First-principles data

Compound; System; Functional; Remark; Zero-point vibrational energy (ZPVE) correction to the coadsorption energy of the two unreacted molecules [eV]
α-quartz SiO2(0001) with 9.7 geminal silanols per nm²; etch step (*O)2SiF2 + HCl(g) + H2O(g) → (*O)SiClF2 + *OH + H2O(g) (HCl breaking the Si-O back bond, with H2O as the proton's relay), 1.44 nm² cell; r2SCAN+rVV10; a proton is already shared or passed in the adsorbed state; 0.24